Computed values

formula & symmetry & theory & remark & lowest Γ-point phonon frequency excluding acoustic modes (imaginary reported as negative) [cm⁻¹] \\
\hline
CsAuSe$_{2}$S & C2/c & PET-OMat-S (machine-learned potential) & - & 21.02 \\
CrIr2Rh & I4/mmm & PET-OMat-S (machine-learned potential) & - & 131.0 \\
BaYCo$_{4}$P$_{4}$ & P4/mmm & PET-OMat-S (machine-learned potential) & - & 82.81 \\
YNb$_{2}$B$_{6}$ & P6/mmm & GGA-PBEsol & - & 209.0 \\
HfMn$_{4}$P$_{2}$ & P4$_{2}$/mnm & GGA-PBEsol & - & 89.97 \\
MgScRhPd & F$\bar{4}$3m & PET-MAD-S 1.6 (machine-learned potential) & - & 141.1 \\
RuRh$_{8}$ & I4/mmm & PET-OMat-S (machine-learned potential) & - & 136.9 \\
SrAu2Cu & R-3m & SevenNet-l3i5 (machine-learned potential) & - & 54.89 \\
cobalt phosphoselenide & P2$_{1}$/c & GGA-PBEsol & - & 130.2 \\
Pb$_{4}$CdTe$_{5}$ & C2/m & MACE-MPA-0 (machine-learned potential) & - & 26.89 \\
ordered Ga$_{0.4}$Al$_{0.6}$As$_{0.2}$Sb$_{0.8}$ & Cm & GGA-PBEsol & - & 48.59 \\
ordered Hg$_{0.4}$Zn$_{0.6}$Se$_{0.8}$Te$_{0.2}$ & R3m & MACE-MPA-0+D3(BJ) (machine-learned potential) & - & 13.68 \\
La$_{2}$Ni$_{2}$Sn & P4/mbm & PET-OMat-S (machine-learned potential) & - & 36.10 \\
LaPd$_{7}$As$_{2}$ & I4/mmm & GGA-PBEsol & - & 59.26 \\
Sr$_{3}$In$_{2}$Sn$_{2}$ & Immm & PET-MAD-S 1.6 (machine-learned potential) & - & 39.36 \\
PdNi$_{2}$Sn$_{4}$ & C2/m & GGA-PBEsol & - & 90.36 \\
Mg3Rh2Zn4 & C2/m & PET-OMat-S (machine-learned potential) & - & 85.33 \\
SnSi$_{3}$C & R3m & GGA-PBEsol & - & 37.18 \\
CaRhAsF & P4/nmm & GGA-PBEsol & - & 94.01 \\
La$_{2}$AgGa$_{10}$ & C2/m & PET-OMAD-S (machine-learned potential) & doubtful: this method may have relaxed the cell to another structure than the given one & -46.91 \\
YRuSb$_{2}$ & P4/nmm & GGA-PBEsol & - & 62.48 \\
ordered Hf$_{0.5}$Zr$_{0.5}$Zn$_{2}$ & Immm & PET-OMAD-S (machine-learned potential) & - & 25.96 \\
Au$_{4}$InGa$_{2}$ & R$\bar{3}$m & MACE-MPA-0 (machine-learned potential) & - & 32.20 \\
GaGe$_{2}$Bi & I$\bar{4}$2d & GGA-PBEsol & - & 42.34 \\